compound	space group	system	theory	remark	result
Mg/Si co-substituted wurtzite AlN with cation-site fractions of 12.5% Mg and 12.5% Si	-	stress-free, one quasi-random Al36Mg6Si6N48 cell	r2SCAN+rVV10	-	effective coordination number of Al 3.9; mean bond length of Al 1.884 Å; effective coordination number of Si 3.9; mean bond length of Si 1.774 Å; effective coordination number of Mg 3.9; mean bond length of Mg 2.027 Å
TaB2	No. 191	Al-for-Ta substitution	PBEsol on r2SCAN geometries	not checked against measurements	solution energy (against bulk Al and bulk Ta) 2.16 eV